Formula & Space group & System & Functional & Remark & Theoretical electronic band gap [eV] \\
\hline
MgSe6Zn5 & P3m1, no. 156 & cell parameters taken from MgZn5S6 & HSE06 & - & 3.18 \\
BeSe2Zn & P3m1, no. 156 & - & RS-DDH & - & 3.41 \\
AgF6GaIn2 & P-3m1, no. 164 & - & TASK & - & 4.54 \\
BaCa3Ge8 & R32 & -4.5% uniaxial strain along [0001], other dimensions held & LDA & - & 0.00 \\
Zn4AsPN6 & Cm & +2% biaxial strain in the (010) plane & TPSS & - & 1.77 \\
HOSeY & P2_1/m, no. 11 & (001) biaxial strain, ε∥ = -4.5%, ε⊥ = 0 & r2SCAN & - & 2.31 \\
W2RuAl & Cmmm & - & HSE06 & - & 0.00 \\
Al3As2GaP2 & Amm2, no. 38 & +1.6% axial strain in the [100] direction & r2SCAN-L & - & 1.52 \\
BeCs4Sb2 & R-3m, no. 166 & cell parameters taken from Cs4BeAs2 & DD-RSH-CAM & - & 2.55 \\
TbRu2B2 & I4/mmm & -1.5% uniaxial strain along [110] & HSE06 & - & 0.00 \\
O6Se2Si & P2_1/c, no. 14 & - & DSH & - & 8.00 \\
InMg5 & R32, no. 155 & - & HSE06 & - & 0.00 \\
ClSbTe & C2/m, no. 12 & cell parameters taken from SbSeCl & HSE06+D3(BJ) & doubtful: the gap is so narrow that the bands may be crossed or inverted & 0.11 \\
Hg6S5Te & P3m1, no. 156 & - & PBEsol & - & 0.00 \\
LaN4Sr & C2, no. 5 & - & PBEsol & - & 0.00 \\
Sn2Pb2SSe2Te & Pmm2 & - & r2SCAN+SOC & - & 0.00 \\